LAK ΔSCF on r²SCAN geometries gives a Ga atom (neighbours O at 1.84, 1.88 and 1.91 Å; H at 1.54 Å; nearest metal Zn at 2.79 Å; 1.54 Å from the defect) at an O vacancy holding one H (charge -1; as H on metal; the missing O was bonded to 3 Ga; nearest metals Ga at 1.5 Å, Ga at 1.9 Å, Ga at 2.0 Å, Zn at 2.5 Å and Zn at 3.4 Å) in amorphous oxide of Ga and Zn in the atomic ratio 1:2 (remark: not checked against measurements; a learned potential made the glass; it may ionize in a larger cell; metals trap two of the electrons, and in HSE06 such forms are almost never as stable as charge +1; without the cell's charged background, about 0.2 eV higher per unit of positive charge) a Ga 2p core-level binding energy shift relative to the Ga average in the defect-free film of -0.47 eV.
r²SCAN+rVV10 predicts that the band of the Ga-O stretch of O bonded to Ga and Si (mixed with the antisymmetric Si-Cl stretch of Cl bonded to Si; the lower in wavenumber of 2 such; one mode per cell) at the reacting site after the step O-H* + O-Si(SiCl3)Cl2* → (O)2Si(SiCl3)Cl* + HCl (earlier: Si2Cl6 binds at O-H and loses Cl as HCl; SiCl3 = trichlorosilyl) on amorphous InGaZnO4 with 6.9 OH per nm² (1.2 nm² cell) (remark: not checked against measurements; one small patch, and a learned potential made the glass; the product may have lower forms) has an integrated IR absorption intensity per cell, polarised along the surface normal of 8.6 km/mol.
HSE06 gives a defect pair of a phosphorus-on-silicon substitution and an oxygen vacancy in zircon-type ZrSiO4 (charge 0, spin 1/2, about Cs symmetry, nucleus: Zr with 7 O at 2.12 to 2.28 Å, 3.67 Å from the atom with the most spin) (remark: not checked against measurements) a CQ(⁹¹Zr) of -48.6 MHz and an asymmetry parameter η of 0.01.
r²SCAN molecular dynamics gives the recoil ejection of H from the surface of initially adsorbate-free W(110) slab with H added at an areal density of 14.2 nm⁻² (outward normal impulse on an outermost hydrogen atom bound to the surface via 3 tungsten neighbors, recoil energy 3.294 eV, one trajectory in a 0.85 nm² simulation cell at 0 K) a maximum attractive force on the departing H atom of 2.11 eV/Å, a height of the H atom above its initial position when the force peaks of 0.89 angstrom, a θ_exit (from the surface normal, as the H comes clear) of 34 °, a lateral kinetic energy of the H atom as it clears the surface of 0.07 eV, a substrate kinetic energy as the hydrogen atom escapes from the surface of 0.01 eV and a largest displacement of any substrate atom when the hydrogen atom breaks free of the surface of 0.04 angstrom.
r²SCAN ΔSCF predicts that a defect pair of an aluminum-on-magnesium substitution and a sodium-on-magnesium substitution in periclase (magnesium monoxide) (charge 0, atom: Na with 6 O at 2.21 to 2.22 Å, part of the defect) (remark: such values missed their lab check, which had only other elements) has a Na 1s binding energy minus that of sodium substituting for magnesium in charge state -1 of 0.42 eV, an initial-state term of ΔEB(Na 1s) (reference: Na on the Mg site, defect charge -1) of 0.42 eV and a final-state relaxation contribution to the Na 1s BE shift (reference: Na on the Mg sublattice at charge -1) of 0.00 eV.
r²SCAN on r²SCAN+rVV10 geometries predicts that a surface Zn atom (bonded to 2 O and 2 F, and to Cl of the adsorbate; 2.6 Å below the adsorbate-free surface's top heavy atom) beside intact adsorbed MoO2Cl2 on fluorinated wurtzite ZnO(10-10), with 11.9 F per nm² (coverage 0.75 per nm²) (remark: the surface is metastable, as it has a lower form; partly dissociated, with a bond stretched by over 18%; at best metastable, as a reacted form is lower; a bond of the surface opens) has a net Bader charge of the zinc atom in the ground state of 1.39 e and a Bader charge on core-ionised Zn, counting the hole's positive charge of 1.99 e.
r²SCAN on HSE06 geometries predicts that a lithium-on-zirconium substitution in monoclinic zirconium(IV) oxide (charge -2, spin 1/2, about C1 symmetry, nucleus: Zr with 7 O at 2.03 to 2.25 Å, 2.17 Å from the atom with the most spin) (remark: this charge is never the stable one; the isotropic part lacks core polarization; in a test radical the isotropic part was over 25% off the all-electron value) has an anisotropic component (A∥ − A_iso)/2 of the ⁹¹Zr hyperfine tensor of 0.69 MHz.
r²SCAN+rVV10 predicts that H-adsorbed β-Si3N4(10-10) (6.0 atoms/nm² added to the pristine surface) (1.32 nm² slab cell) (remark: a rebuilt layer, which a real surface needn't reach) has a pre-modification mean Bader charge of surface N that becomes bonded to 1 added H of -2.28 e, a mean atoms-in-molecules (AIM) Bader charge after the modification for surface N having 1 added H in its coordination shell of -2.03 e, a ⟨d(N–Si)⟩ of the intact back bonds before modification for surface N bonded to 1 of the added H atoms of 1.614 angstrom and a mean N–Si back-bond length after modification, intact back bonds of surface N bonded to 1 added H of 1.701 angstrom.
ωB97M(2) with measured sublimation enthalpies and rev-vdW-DF2's formation energy of the solid predicts that the reaction Ti(C6H6)2(g) + 2/3 Si3H8(g) → TiSi2(s) + C6H6(g) + 3 C2H2(g) + 8/3 H2(g) (remark: the same calculation in ωB97M-V missed its lab check) has a heat of reaction at 298 K (ΔH) of 4.12 eV.
HSE06 predicts that interstitial H near the interface of HfO2 on Si(001) (0.8 Å into the amorphous HfO2 from interface 2, the lower (001) face of Si against HfO2, bonded to 1 O at charge +1, bonded to 2 Hf at charge -1) (remark: one site in one model; its depth differs with its charge) has a total spin moment in charge state -1 of 0.00 μB, a d(H–Hf), shortest bond of the H atom, q = -1 of 1.924 angstrom and a net atomic charge on the H atom from IAO population analysis, charge state -1 of -0.24 e.
r2SCAN predicts that the O-site F dopant in amorphous InGaZnO (In/Ga/Zn = 3/2/1) (charge state +1, F⁻ ion bound to In (2.21 Å) and In (2.23 Å)) (remark: a learned potential made the glass) has a highest harmonic wavenumber of the defect with the host atoms frozen of 332 1/cm and a q_Bader of that F of -0.80 e.
LAK ΔSCF on r²SCAN geometries gives an In atom (with a share of the trapped electrons; neighbours O at 2.09, 2.24 and 2.26 Å; nearest metal Zn at 2.54 Å; 1.81 Å from the defect) at an O vacancy (charge 0; the missing O was bonded to 2 In, 1 Ga and 1 Zn; nearest metals Zn at 1.4 Å, In at 1.8 Å, In at 2.3 Å, Ga at 2.7 Å and Ga at 3.8 Å) in amorphous In-Ga-Zn oxide (In:Ga:Zn = 2:3:1) (remark: not checked against measurements; a learned potential made the glass) an In 3d core-level binding energy shift relative to the In average in the defect-free film of -0.36 eV.
HSE06 gives a defect pair of substitutional sulfur and substitutional tin in c-elemental silicon (charge +1, spin 1/2, about C3v symmetry, nucleus: Si with 4 Si at 2.35 to 2.37 Å, 3.76 Å from the atom with the most spin, mean of 6 alike) (remark: probably depends on the cell's size; the isotropic part lacks core polarization) a ²⁹Si isotropic hyperfine coupling constant of -14.6 MHz and a ²⁹Si anisotropic hyperfine parameter b (with A∥ = a + 2b) of -0.85 MHz.
r²SCAN with HSE06 band edges gives a nickel-on-aluminum substitution in luzonite Ga0.75Al0.25As (ordered alloy, under the most favorable growth conditions for the defect, Δμ_Ni = -0.36 eV and Δμ_Al = -1.02 eV relative to the elemental phases) (remark: not checked against measurements) an E_f(q = +2, EF = E_VBM) of 2.06 eV, an E_f(q = 0, EF = E_VBM) of 1.42 eV, an E_f(q = -1, EF = E_VBM) of 2.01 eV, an E_f(q = -2, EF = E_VBM) of 3.39 eV, an E_f(q = -3, EF = E_VBM) of 5.32 eV and a formation energy (EF = Eg/2) of 1.17 eV.
r2SCAN gives a silicon vacancy near the interface of HfO2/SiO2 on the (110) surface of Si (4.4 Å into the Si from interface 4, the lower (110) face of Si against SiO2, at a site bonded to 4 Si) (remark: one site in one model; a nearby site is lower; a lower state of another sort isn't counted; a broken-symmetry spin state; the same calculation in HSE06 missed its lab check) a (0/-1) charge transition level above the Si VBM of 0.49 eV.
PBEsol on HSE06 geometries gives an arsenic-on-oxygen substitution in c-diindium trioxide (charge +2, spin 1/2, about C1 symmetry, nucleus: In with 4 O at 2.06 to 2.17 Å and 1 As at 2.43 Å, 2.43 Å from the atom with the most spin) (remark: this charge is never the stable one) an indium-115 quadrupole coupling constant eQV_zz/h of -171 MHz and an atomic spin population (Voronoi partitioning) of 0.008 electrons.